First-principles data

rev-vdW-DF2 gives Ir(acac)2 adsorbed on Al/Ir-terminated IrAl(110) (acac: acetylacetonate) a shortest bond from adsorbate Ir to surface Ir of 2.52 Å, a shortest bond from adsorbate O to surface Al of 1.78 Å, a shortest bond from adsorbate C to surface Ir of 2.19 Å, a shortest bond from adsorbate C to surface Al of 2.54 Å, a Ir-C bond length within the adsorbate of 2.05 Å and a longest C-C bond length within the adsorbate of 1.54 Å.
rev-vdW-DF2 predicts that Ir(hfac) adsorbed on Ir(111) (hfac: hexafluoroacetylacetonate) has a shortest bond from adsorbate Ir to surface Ir of 2.48 Å, a longest Ir-O bond length within the adsorbate of 2.06 Å, a longest O-C bond length within the adsorbate of 1.28 Å, a longest C-C bond length within the adsorbate of 1.54 Å and a C-F bond length within the adsorbate of 1.35 Å.